Computed values

compound	symmetry	theory	result
Cs₂Sn₂O₃	R3m	r2SCAN	electronic permittivity by r2SCAN 3.79
Li₄Si₂H	Cmmm	anisotropic Eliashberg theory in PBEsol	superconducting temperature by anisotropic Eliashberg theory 0.0 K